| formula | system | theory | remark | result |
|---|---|---|---|---|
| the aqueous oxidation of the Si-Si bond of SiF-Si at a corner of a ten-atom cage cut from silicon and capped with H, as on a (111) face (a cluster model of silicon) by H2SO5 | 3 further explicit waters, etchant at 1 mol/L, its parts already together, one-step oxidation | ωB97M-V/SMD//B3LYP-D4 | this method missed its lab check | Gibbs free energy of activation ΔG‡ at 25 °C for the greatest climb from the reactants or any previously reached minimum 113.0 kJ mol⁻¹; decadic logarithm of the Eyring–Polanyi rate per bond in s⁻¹ at 25 °C with the pre-formed etchant complex at 1 mol dm⁻³ -7.0 |
| the aqueous cleavage of the Ge-O bond of Ge(GeH3)(OH)2-OGeH3 (a cluster model of germanium's native oxide) by HF with H3O⁺ | 3 further explicit waters, etchant at 1 mol/L, its parts already together, associative path | LC-ωPBE-D3(BJ)/SMD//B3LYP-D4 | this method missed its lab check | Gibbs free energy of activation ΔG‡ at 25 °C for the greatest climb from the reactants or any previously reached minimum 28.4 kJ mol⁻¹; decadic logarithm of the Eyring–Polanyi rate per bond in s⁻¹ at 25 °C with the pre-formed etchant complex at 1 mol dm⁻³ 7.8 |
| aqueous-phase Si–F scission of Si(OH)$_3$-F by the OH⁻ ion | 6 further explicit waters, etchant at 1 mol/L, associative path | PBE0-D3(BJ)/SMD//B3LYP-D4 | this method missed its lab check | Gibbs free energy of activation ΔG‡ at 25 °C for the greatest climb from the reactants or any previously reached minimum 59.8 kJ mol⁻¹; log10(k$_{Eyring}$/s⁻¹) per bond at 25 °C with 1 mol/L etchant 2.3 |
| NH$_3$-assisted H$_2$O$_2$ oxidation of the Si-Si bond of the Si model cluster SiHF$_2$-SiH$_3$ in aqueous solution | 3 further explicit waters, etchant at 1 mol/L, its parts already together, an alternative to the lowest path found, multistep oxidation | ωB97M-V/C-PCM//B3LYP-D4 | this method missed its lab check | Gibbs free energy of activation ΔG‡ at 25 °C for the greatest climb from the reactants or any previously reached minimum 30.9 kJ mol⁻¹ |
| the aqueous oxidation of the Ge-Si bond of GeH2(OH)-SiH3 (a cluster model of SiGe) by H2O2 with F⁻ | 3 further explicit waters, etchant at 1 mol/L, its parts already together, an alternative to the lowest path found, multistep oxidation | r²SCAN-D4/SMD//B3LYP-D4 | this method missed its lab check; rough, as a constrained structure stands in for a saddle; ωB97M-V's barriers for Ge and SiGe are far above those from measured etch rates | Gibbs free energy of activation ΔG‡ at 25 °C for the greatest climb from the reactants or any previously reached minimum 67.5 kJ mol⁻¹ |
| aqueous cleavage of the Si-Si bond of SiH-Si at a corner of a ten-atom silicon cage capped with H, as on a (111) face (a cluster model of silicon), by HF$_2$⁻ with NH$_4$⁺ | 3 further explicit waters, etchant at 1 mol/L, its parts already together, associative path | ωB97M-V/SMD//B3LYP-D4 | this method missed its lab check; rough, as its top isn't a saddle | Gibbs free energy of activation ΔG‡ at 25 °C for the greatest climb from the reactants or any previously reached minimum 115.4 kJ mol⁻¹; decadic logarithm of the Eyring–Polanyi rate per bond in s⁻¹ at 25 °C with the pre-formed etchant complex at 1 mol dm⁻³ -7.4 |
| the aqueous cleavage of the Si-O bond of Si(NH2)(OH)2-OSiH3 (a cluster model of silicon oxynitride) by F⁻ with NH4⁺ | 3 further explicit waters, etchant at 1 mol/L, its parts already together, associative path | LC-ωPBE-D3(BJ)/SMD//B3LYP-D4 | this method missed its lab check | Gibbs free energy of activation ΔG‡ at 25 °C for the greatest climb from the reactants or any previously reached minimum 63.0 kJ mol⁻¹; decadic logarithm of the Eyring–Polanyi rate per bond in s⁻¹ at 25 °C with the pre-formed etchant complex at 1 mol dm⁻³ 1.8 |
| wet-chemical oxidation of the Ge-H bond in GeH(GeH$_3$)$_2$-H (cluster model for Ge) with an aqueous Br$_2$ solution | 3 further explicit waters, etchant at 1 mol/L, one-step oxidation | ωB97M-V/C-PCM//B3LYP-D4 | this method missed its lab check; rough, as its top isn't a saddle; ωB97M-V's barriers for Ge and SiGe are far above those from measured etch rates | Gibbs free energy of activation ΔG‡ at 25 °C for the greatest climb from the reactants or any previously reached minimum 41.9 kJ mol⁻¹; log10(k$_{Eyring}$/s⁻¹) per bond at 25 °C with 1 mol/L etchant 5.4 |
| the aqueous cleavage of the B-O bond of BF2-OSi(OH)3 (a cluster model of borosilicate glass) by water (helped by H3PO4) | 3 further explicit waters, etchant at 1 mol/L, associative path | LC-ωPBE-D3(BJ)/SMD//B3LYP-D4 | this method missed its lab check; a deeper minimum may come first, from which it would be higher | Gibbs free energy of activation ΔG‡ at 25 °C for the greatest climb from the reactants or any previously reached minimum 50.6 kJ mol⁻¹; log10(k$_{Eyring}$/s⁻¹) per bond at 25 °C with 1 mol/L etchant 3.9 |
| the aqueous cleavage of the Si-O bond of Si(OSiH3)(OH)2-OH (a cluster model of SiO2) by acid hydrolysis with H3O⁺ | 3 further explicit waters, etchant at 1 mol/L, associative path | ωB97M-V/C-PCM//B3LYP-D4 | this method missed its lab check; probably too high, as the hydronium must stay beside the bond | Gibbs free energy of activation ΔG‡ at 25 °C for the greatest climb from the reactants or any previously reached minimum 74.1 kJ mol⁻¹; log10(k$_{Eyring}$/s⁻¹) per bond at 25 °C with 1 mol/L etchant -0.2 |
| hydrolysis of the Ge–Si bond in the SiGe cluster model GeH$_2$(SiH$_3$)-SiH$_3$ by H2O in aqueous solution | 4 further explicit waters, in pure water, an alternative to the lowest path found, direct path with no adduct | r²SCAN-D4/SMD//B3LYP-D4 | this method missed its lab check; rough, as a constrained structure stands in for a saddle; ωB97M-V's barriers for Ge and SiGe are far above those from measured etch rates | Gibbs free energy of activation ΔG‡ at 25 °C for the greatest climb from the reactants or any previously reached minimum 198.1 kJ mol⁻¹ |
| attack of OH⁻(aq) that breaks the Ti–O bond of Ti(OH)$_3$-OSi(OH)$_3$ (a cluster representing titanium silicate) | 3 further explicit waters, etchant at 1 mol/L, hydrolysis | ωB97M-V/SMD//B3LYP-D4 | this method missed its lab check; the vibrations don't confirm a saddle; the metal has fewer neighbors than in many solids, so may react far more easily than its film; the metal may hold too few waters; ωB97M-V's barriers on metals are below measured ones; forms with a further bridge, which can be much lower, were left out | Gibbs free energy of activation ΔG‡ at 25 °C for the greatest climb from the reactants or any previously reached minimum 35.1 kJ mol⁻¹; log10(k$_{Eyring}$/s⁻¹) per bond at 25 °C with 1 mol/L etchant 6.6 |
| aqueous cleavage of the Si-Si bond of SiH2-SiH2 in the ring SiH2(SiH2)4 (a cluster model of amorphous silicon) by HF | 3 further explicit waters, etchant at 1 mol/L, direct path with no adduct | ωB97M-V/C-PCM//B3LYP-D4 | this method missed its lab check | Gibbs free energy of activation ΔG‡ at 25 °C for the greatest climb from the reactants or any previously reached minimum 115.5 kJ mol⁻¹; log10(k$_{Eyring}$/s⁻¹) per bond at 25 °C with 1 mol/L etchant -7.4 |
| the aqueous cleavage of the Si-Si bond of Si(SiH3)3-SiH3 (a cluster model of silicon) by acid hydrolysis with H3O⁺ | 3 further explicit waters, etchant at 1 mol/L, an alternative to the lowest path found, direct path with no adduct | LC-ωPBE-D3(BJ)/SMD//B3LYP-D4 | this method missed its lab check; probably too high, as the hydronium must stay beside the bond | Gibbs free energy of activation ΔG‡ at 25 °C for the greatest climb from the reactants or any previously reached minimum 227.2 kJ mol⁻¹ |
| the aqueous oxidation of the Si-H bond of Si(SiH3)F2-H (a cluster model of silicon) by HO2⁻ | 3 further explicit waters, etchant at 1 mol/L, multistep oxidation | PBE0-D3(BJ)/SMD//B3LYP-D4 | this method missed its lab check | Gibbs free energy of activation ΔG‡ at 25 °C for the greatest climb from the reactants or any previously reached minimum 66.7 kJ mol⁻¹; log10(k$_{Eyring}$/s⁻¹) per bond at 25 °C with 1 mol/L etchant 1.1 |
| aqueous-phase reaction of NH$_2$O⁻ with the hydrogen-terminated Si10 cage that cleaves the SiH$_2$-Si bond at an edge site representing the (100) surface | 3 further explicit waters, etchant at 1 mol/L, associative path | ωB97M-V/C-PCM//B3LYP-D4 | this method missed its lab check | Gibbs free energy of activation ΔG‡ at 25 °C for the greatest climb from the reactants or any previously reached minimum 48.1 kJ mol⁻¹; log10(k$_{Eyring}$/s⁻¹) per bond at 25 °C with 1 mol/L etchant 4.4 |
| the aqueous cleavage of the Si-Si bond of SiF3-SiH2SiH3 (a cluster model of silicon) by HF | 3 further explicit waters, etchant at 1 mol/L, associative path | ωB97M-V/SMD//B3LYP-D4 | this method missed its lab check; B3LYP-D4 and ωB97M-V disagree, so the saddle may be misplaced | Gibbs free energy of activation ΔG‡ at 25 °C for the greatest climb from the reactants or any previously reached minimum 92.3 kJ mol⁻¹; log10(k$_{Eyring}$/s⁻¹) per bond at 25 °C with 1 mol/L etchant -3.4; log10 of the bimolecular Eyring rate constant per bond (L mol⁻¹ s⁻¹, 25 °C, dilute limit) -3.4 |
| the aqueous cleavage of the B-O bond of B(OH)2-OSi(OH)3 (a cluster model of borosilicate glass) by acid hydrolysis with H3O⁺ | 2 further explicit waters, etchant at 1 mol/L, associative path | DLPNO-CCSD(T)/CBS//B3LYP-D4 plus ωB97M-V/SMD solvation | this method missed its lab check; probably too high, as the hydronium must stay beside the bond | Gibbs free energy of activation ΔG‡ at 25 °C for the greatest climb from the reactants or any previously reached minimum 73.2 kJ mol⁻¹; log10(k$_{Eyring}$/s⁻¹) per bond at 25 °C with 1 mol/L etchant 0.0 |
| aqueous cleavage of the Si-O bond of Si((CH2)3NH2)(OH)2-OSiH3 (a cluster model of a low-k film or a silane's monolayer) by water (helped by H3PO4) | 3 further explicit waters, etchant at 1 mol/L, associative path | ωB97M-V/C-PCM//B3LYP-D4 | this method missed its lab check | Gibbs free energy of activation ΔG‡ at 25 °C for the greatest climb from the reactants or any previously reached minimum 68.6 kJ mol⁻¹; log10(k$_{Eyring}$/s⁻¹) per bond at 25 °C with 1 mol/L etchant 0.8 |
| acid attack by aqueous H$_3$O⁺ on the silicon nitride model cluster Si(NH$_2$)$_3$-NH$_2$ with hydrolysis of its Si–N bond | no further explicit waters, etchant at 1 mol/L, associative path | ωB97M-V/SMD//B3LYP-D4 | this method missed its lab check; with so few waters the barrier may be far off; ωB97M-V's Si-N barriers are far below those from measured etch rates | Gibbs free energy of activation ΔG‡ at 25 °C for the greatest climb from the reactants or any previously reached minimum 62.1 kJ mol⁻¹; log10(k$_{Eyring}$/s⁻¹) per bond at 25 °C with 1 mol/L etchant 1.9 |
| Sn–O bond cleavage in Sn(OH)$_3$-OSn(OH)$_3$ (a cluster model of SnO$_2$) by HF in aqueous solution | 6 further explicit waters, etchant at 1 mol/L, an alternative to the lowest path found, a path on which the metal first binds the new group | LC-ωPBE-D3(BJ)/SMD//B3LYP-D4 | this method missed its lab check; the metal has fewer neighbors than in many solids, so may react far more easily than its film; the metal may hold too few waters; ωB97M-V's barriers on metals are below measured ones; forms with a further bridge, which can be much lower, were left out | Gibbs free energy of activation ΔG‡ at 25 °C for the greatest climb from the reactants or any previously reached minimum 59.4 kJ mol⁻¹ |
| Ge(GeH$_3$)(OH)$_2$-GeH$_3$ + CH3COOOH reaction (aqueous Ge-Ge oxidation, cluster model of Ge) | 3 further explicit waters, etchant at 1 mol/L, multistep oxidation | ωB97M-V/SMD//B3LYP-D4 | this method missed its lab check; B3LYP-D4 and ωB97M-V disagree, so the saddle may be misplaced; probably too high, as this functional overestimates saddles with a long O-O bond; ωB97M-V's barriers for Ge and SiGe are far above those from measured etch rates | Gibbs free energy of activation ΔG‡ at 25 °C for the greatest climb from the reactants or any previously reached minimum 102.5 kJ mol⁻¹; log10(k$_{Eyring}$/s⁻¹) per bond at 25 °C with 1 mol/L etchant -5.2; log10 of the bimolecular Eyring rate constant per bond (L mol⁻¹ s⁻¹, 25 °C, dilute limit) -5.2 |
| Si–N bond-breaking reaction between OH⁻ and a cluster mimicking silicon nitride (Si(OH)$_3$-NH$_2$) under aqueous conditions | 2 further explicit waters, etchant at 1 mol/L, associative path | PBE0-D3(BJ)/SMD//B3LYP-D4 | this method missed its lab check; ωB97M-V's Si-N barriers are far below those from measured etch rates | Gibbs free energy of activation ΔG‡ at 25 °C for the greatest climb from the reactants or any previously reached minimum 51.2 kJ mol⁻¹; log10(k$_{Eyring}$/s⁻¹) per bond at 25 °C with 1 mol/L etchant 3.8 |
| aqueous cleavage of the Si-Sb bond of SiH2(OH)-SbH2 (a cluster model of antimony-doped silicon) by F⁻ with NH4⁺ | 3 further explicit waters, etchant at 1 mol/L, its parts already together, associative path | r²SCAN-D4/SMD//B3LYP-D4 | this method missed its lab check; the vibrations don't confirm a saddle | Gibbs free energy of activation ΔG‡ at 25 °C for the greatest climb from the reactants or any previously reached minimum 40.9 kJ mol⁻¹; decadic logarithm of the Eyring–Polanyi rate per bond in s⁻¹ at 25 °C with the pre-formed etchant complex at 1 mol dm⁻³ 5.6 |
| the aqueous cleavage of the Si-N bond of SiF3-N(SiH3)2 (a cluster model of silicon nitride) by H3PO4 | 6 further explicit waters, etchant at 1 mol/L, associative path | ωB97M-V/SMD//B3LYP-D4 | this method missed its lab check; ωB97M-V's Si-N barriers are far below those from measured etch rates | Gibbs free energy of activation ΔG‡ at 25 °C for the greatest climb from the reactants or any previously reached minimum 36.7 kJ mol⁻¹; log10(k$_{Eyring}$/s⁻¹) per bond at 25 °C with 1 mol/L etchant 6.4; log10 of the bimolecular Eyring rate constant per bond (L mol⁻¹ s⁻¹, 25 °C, dilute limit) 6.4 |
| HCl-mediated Si–N bond cleavage in the Si(NH$_2$)$_2$F-NHSiH$_3$ cluster model of SiN_x in water | 3 further explicit waters, etchant at 1 mol/L, its parts already together, associative path | DLPNO-CCSD(T)/CBS//B3LYP-D4 plus ωB97M-V/SMD solvation | this method missed its lab check; probably overstates the barrier, as another protonated group would leave first; another of the molecules may react from a side branch more easily; ωB97M-V's Si-N barriers are far below those from measured etch rates | Gibbs free energy of activation ΔG‡ at 25 °C for the greatest climb from the reactants or any previously reached minimum 77.5 kJ mol⁻¹; decadic logarithm of the Eyring–Polanyi rate per bond in s⁻¹ at 25 °C with the pre-formed etchant complex at 1 mol dm⁻³ -0.8 |
| the aqueous cleavage of the Si-C bond of Si(OH)3-CH3 (a cluster model of a low-k organosilicate) by OH⁻ | 4 further explicit waters, etchant at 1 mol/L, associative path | ωB97M-V/SMD//B3LYP-D4 | this method missed its lab check; B3LYP-D4 and ωB97M-V disagree, so the saddle may be misplaced | Gibbs free energy of activation ΔG‡ at 25 °C for the greatest climb from the reactants or any previously reached minimum 133.6 kJ mol⁻¹; log10(k$_{Eyring}$/s⁻¹) per bond at 25 °C with 1 mol/L etchant -10.6; log10 of the bimolecular Eyring rate constant per bond (L mol⁻¹ s⁻¹, 25 °C, dilute limit) -8.9 |
| Si-O bond-breaking step in wet etching of a silylated oxide or low-k film by aqueous OH⁻ (cluster model Si(OH)$_3$-OSi(CH$_3$)$_3$) | 3 further explicit waters, etchant at 1 mol/L, associative path | ωB97M-V/SMD//B3LYP-D4 | this method missed its lab check | Gibbs free energy of activation ΔG‡ at 25 °C for the greatest climb from the reactants or any previously reached minimum 49.8 kJ mol⁻¹; log10(k$_{Eyring}$/s⁻¹) per bond at 25 °C with 1 mol/L etchant 4.1; log10 of the bimolecular Eyring rate constant per bond (L mol⁻¹ s⁻¹, 25 °C, dilute limit) 5.6 |
| aqueous cleavage of the Si-C bond of SiF3-CH=CH2 (a cluster model of a low-k film, as made or after a plasma) by water | 3 further explicit waters, in pure water, associative path | ωB97M-V/SMD//B3LYP-D4 | this method missed its lab check | Gibbs free energy of activation ΔG‡ at 25 °C for the greatest climb from the reactants or any previously reached minimum 117.8 kJ mol⁻¹; base-10 logarithm of the per-bond Eyring rate (s⁻¹) in neat water at 25 °C -7.8 |
| aqueous-phase reaction Si(OH)$_3$-Si(SiH$_3$)(GeH$_3$)$_2$ + HF$_2$⁻ (Si–Si cleavage, SiGe cluster model) | 3 further explicit waters, etchant at 1 mol/L, associative path | PBE0-D3(BJ)/SMD//B3LYP-D4 | this method missed its lab check | Gibbs free energy of activation ΔG‡ at 25 °C for the greatest climb from the reactants or any previously reached minimum 56.7 kJ mol⁻¹; log10(k$_{Eyring}$/s⁻¹) per bond at 25 °C with 1 mol/L etchant 2.9 |
| the aqueous cleavage of the Si-C bond of SiF3-CH=CH2 (a cluster model of a low-k film, as made or after a plasma) by OH⁻ | 3 further explicit waters, etchant at 1 mol/L, associative path | LC-ωPBE-D3(BJ)/SMD//B3LYP-D4 | this method missed its lab check | Gibbs free energy of activation ΔG‡ at 25 °C for the greatest climb from the reactants or any previously reached minimum 130.0 kJ mol⁻¹; log10(k$_{Eyring}$/s⁻¹) per bond at 25 °C with 1 mol/L etchant -10.0 |
| aqueous cleavage of the Si-H bond of SiH(CH3)2-H (a cluster model of hydrogen-rich SiC or SiCO) by F⁻ | 3 further explicit waters, etchant at 1 mol/L, associative path | DLPNO-CCSD(T)/CBS//B3LYP-D4 plus ωB97M-V/SMD solvation | this method missed its lab check | Gibbs free energy of activation ΔG‡ at 25 °C for the greatest climb from the reactants or any previously reached minimum 111.5 kJ mol⁻¹; log10(k$_{Eyring}$/s⁻¹) per bond at 25 °C with 1 mol/L etchant -6.7 |